Simulation summary

r²SCAN predicts that the H–vacancy complex (H(i)–V(Si)) in sinoite (disilicon dinitride oxide) (charge -3, C1 symmetry, atom: the defect's H, with 1 O as neighbours) has a d(H···N) in O–H···N (nearest facing acceptor) of 1.92 Å, an oxygen–nitrogen distance from the donor to the closest acceptor that its O–H bond points towards of 2.85 Å and a donor–hydrogen–acceptor angle for O–H and the nearest acceptor it faces (N) of 154 degrees.

r2SCAN+rVV10 predicts that the band of the symmetric C-H stretch of CH3 bonded to Si (3 modes per cell) at the reacting site after the step N-H* + SiMe3(NMe2) → N-SiMe3* + HNMe2 on alpha-cristobalite SiO2 (101) surface carrying 4.9 × 10¹⁴ NH2/cm² (1.6 nm² cell) (remark: one of several forms of this termination; the product may have lower forms) has a mean bond distance of the stretching bonds of 1.094 Å and a k∥ (Cartesian, interatomic, along the bond) of 30.0 eV/Å².

binary-encounter-Bethe (BEB) theory on Hartree-Fock orbitals with an ωB97M-V threshold predicts that gaseous IrH2Cl2 (name: dichlorodihydridoiridium) (remark: not checked against measurements; Hartree-Fock's electronic state may differ from DFT's) has a σ_ion (total, electron impact, 70 eV) of 11.9 Å², a σ_ion (total, electron impact, 100 eV) of 11.6 Å², a σ_ion (total, electron impact, 200 eV) of 9.21 Å², a σ_ion (total, electron impact, 500 eV) of 5.41 Å² and a σ_ion (total, electron impact, 1000 eV) of 3.28 Å².

RPBE ΔSCF on r2SCAN+rVV10 geometries predicts that a surface Ru atom (bonded to 9 Ru, and to N of the adsorbate; 1.1 Å below the adsorbate-free surface's top heavy atom) beside intact adsorbed imidazole on O-precovered Ru(0001) (0.25 ML, hcp sites, 2×2) (coverage 0.99 per nm²) (remark: its lab check passed, but had no case like this) has a Ru 3d5/2 binding energy (referenced to the Fermi level, calibrated to one measured line) of 279.74 eV and an EB(Ru 3d5/2) − EB(substrate Ru 3d5/2) of -0.25 eV.